Simulation summary

[ωB97M-V/SMD//B3LYP-D4 with 12 explicit outer waters] solution equilibrium [WO4]^2- + HF <=> [WO3F(OH)]^2- with water as the solvent (remark: not checked against measurements, and ωB97M-V/SMD's mean absolute error on binding constants is 1.8 log units): logarithm of the equilibrium constant (log_10 K) at 25 °C = 1.3, standard free energy of reaction (ΔG°_r, 25 °C) = -7.2 kJ/mol
[r²SCAN-D4/SMD//B3LYP-D4 with no outer waters and a literature proton hydration energy] ligand exchange [ZrCl3(OH)(H2O)2] + Cl⁻ + H⁺ ⇌ [ZrCl4(H2O)2] + H2O in water (remark: not checked against measurements, and ωB97M-V/SMD's mean absolute error on binding constants is 8.1 log units): logarithm of the equilibrium constant (log_10 K) at 25 °C = 3.6
[r²SCAN-D4/SMD//B3LYP-D4 with 12 explicit outer waters] aqueous equilibrium [B(OH)4]⁻ + C3H4O4 ⇌ [B(C3H2O4)(OH)2]⁻ + 2 H2O, ligand, in any protonation state: malonate (remark: not checked against measurements, and ωB97M-V/SMD's mean absolute error on binding constants is 1.8 log units): logarithm of the equilibrium constant (log_10 K) at 25 °C = 6.1
[ωB97M-V/C-PCM//B3LYP-D4 with no outer waters] the aqueous equilibrium [CrOF4(OH)]⁻ + HF ⇌ [CrOF5]⁻ + H2O (remark: not checked against measurements, and ωB97M-V/SMD's mean absolute error on binding constants is 8.1 log units): logarithm of the equilibrium constant (log_10 K) at 25 °C = -3.4
[DLPNO-CCSD(T)/CBS//B3LYP-D4 plus ωB97M-V/SMD solvation with no outer waters] the aqueous equilibrium [Sb(OH)3] + C6H6O2 ⇌ [Sb(C6H4O2)(OH)(H2O)] + H2O, ligand, in any protonation state: catecholate (remark: not checked against measurements, and ωB97M-V/SMD's mean absolute error on binding constants is 8.1 log units): logarithm of the equilibrium constant (log_10 K) at 25 °C = 1.2
[LC-ωPBE-D3(BJ)/SMD//B3LYP-D4 with no outer waters] aqueous ligand substitution [SiO(OH)3]⁻ + C7H6O3 → [Si(C7H4O3)(OH)3]⁻ + H2O, ligand, in any protonation state: salicylate (remark: not checked against measurements, and ωB97M-V/SMD's mean absolute error on binding constants is 8.1 log units): logarithm of the equilibrium constant (log_10 K) at 25 °C = 5.6
[DLPNO-CCSD(T)/CBS//B3LYP-D4 plus ωB97M-V/SMD solvation with no outer waters] the aqueous equilibrium [Sb(OH)3] + C2H5NO2 ⇌ [Sb(C2H4NO2)(OH)2(H2O)], ligand, in any protonation state: glycinate (remark: not checked against measurements, and ωB97M-V/SMD's mean absolute error on binding constants is 8.1 log units): logarithm of the equilibrium constant (log_10 K) at 25 °C = -4.7
[ωB97M-V/SMD//B3LYP-D4 with no outer waters and a literature proton hydration energy] the aqueous equilibrium [VOCl(OH)(H2O)3]⁺ + Cl⁻ + H⁺ ⇌ [VOCl2(H2O)3]⁺ + H2O (remark: not checked against measurements, and ωB97M-V/SMD's mean absolute error on binding constants is 8.1 log units): logarithm of the equilibrium constant (log_10 K) at 25 °C = -3.8, standard free energy of reaction (ΔG°_r, 25 °C) = 21.5 kJ/mol
[DLPNO-CCSD(T)/CBS//B3LYP-D4 plus ωB97M-V/SMD solvation with no outer waters] the aqueous equilibrium [Zr(OH)4(H2O)2] + C2H6O2 ⇌ [Zr(C2H5O2)(OH)3(H2O)] + 2 H2O, ligand, in any protonation state: ethylene glycol (remark: not checked against measurements, and ωB97M-V/SMD's mean absolute error on binding constants is 8.1 log units): logarithm of the equilibrium constant (log_10 K) at 25 °C = 1.8
[LC-ωPBE-D3(BJ)/SMD//B3LYP-D4 with no outer waters] aqueous conversion of [Ge(C2O4)(OH)2(H2O)2] and C2H2O4 into [Ge(C2O4)2(H2O)2] with elimination of 2 H2O, ligand, in any protonation state: oxalate (remark: not checked against measurements, and ωB97M-V/SMD's mean absolute error on binding constants is 8.1 log units): logarithm of the equilibrium constant (log_10 K) at 25 °C = 4.2
[ωB97M-V/C-PCM//B3LYP-D4 with no outer waters] the aqueous equilibrium [GeF(OH)5]²⁻ + HF ⇌ [GeF2(OH)4]²⁻ + H2O (remark: not checked against measurements, and ωB97M-V/SMD's mean absolute error on binding constants is 8.1 log units): logarithm of the equilibrium constant (log_10 K) at 25 °C = 12.0
[DLPNO-CCSD(T)/CBS//B3LYP-D4 plus ωB97M-V/SMD solvation with no outer waters] the aqueous equilibrium [AsO2(HO2)(OH)]⁻ + H2O2 ⇌ [AsO2(HO2)2]⁻ + H2O, ligand, in any protonation state: peroxide (remark: not checked against measurements, and ωB97M-V/SMD's mean absolute error on binding constants is 8.1 log units): logarithm of the equilibrium constant (log_10 K) at 25 °C = -3.0
[PBE0-D3(BJ)/SMD//B3LYP-D4 with 12 explicit outer waters] the aqueous equilibrium [Sb(OH)3] + C2H2O4 ⇌ [Sb(C2O4)(OH)(H2O)] + H2O, ligand, in any protonation state: oxalate (remark: not checked against measurements, and ωB97M-V/SMD's mean absolute error on binding constants is 1.8 log units): logarithm of the equilibrium constant (log_10 K) at 25 °C = 5.6
[ωB97M-V/C-PCM//B3LYP-D4 with no outer waters] ligand-exchange equilibrium [Hf(OH)4(H2O)2] + H4SiO4 ⇌ [Hf(H3SiO4)(OH)3(H2O)2] + H2O in water, ligand, in any protonation state: silicate (remark: not checked against measurements, and ωB97M-V/SMD's mean absolute error on binding constants is 8.1 log units): logarithm of the equilibrium constant (log_10 K) at 25 °C = 5.6
[ωB97M-V/SMD//B3LYP-D4 with no outer waters] the aqueous equilibrium [SiO2(OH)2]²⁻ + H4SiO4 ⇌ [SiO(H2SiO4)(OH)2]²⁻ + H2O, ligand, in any protonation state: silicate (remark: not checked against measurements, and ωB97M-V/SMD's mean absolute error on binding constants is 8.1 log units): logarithm of the equilibrium constant (log_10 K) at 25 °C = 10.2, standard free energy of reaction (ΔG°_r, 25 °C) = -58.1 kJ/mol
[r²SCAN-D4/SMD//B3LYP-D4 with 12 explicit outer waters] aqueous equilibrium [MoO2(OH)2(H2O)] + Cl⁻ + H⁺ ⇌ [MoO2Cl(OH)(H2O)2] (remark: not checked against measurements, and ωB97M-V/SMD's mean absolute error on binding constants is 1.8 log units): logarithm of the equilibrium constant (log_10 K) at 25 °C = 0.0